Calculated properties

Within DFT (PBEsol), cubic CaPdF6 (Fm-3m) is found to have a lowest optical-branch frequency at the BZ center (negative for an imaginary mode) of -51.05 cm-1, an ε_∞ (isotropic average) of 2.360, a long-wavelength index of refraction (isotropic average) of 1.536 and a Δn (n_e − n_o) of 0.000.
Cd6ZnTe7 (R3m) was studied in Stillinger-Weber (force field), where its lowest optical-branch frequency at the BZ center (negative for an imaginary mode) equals 20.97 cm-1.
CsLiMnTe2 (I-4m2) was studied in HSEsol (remark: not the ground state), where its lowest optical-branch frequency at the BZ center (negative for an imaginary mode) equals 50.60 cm-1.
hexagonal Eu2Cu2SiGe (P-6m2) (using the Ca2Cu2SiGe cell parameters) was studied in r2SCAN meta-GGA (remark: doubtful: it relaxed to a cell whose proportions differ from the given one's by over 8%), where its lowest optical-branch frequency at the BZ center (negative for an imaginary mode) equals 76.79 cm-1.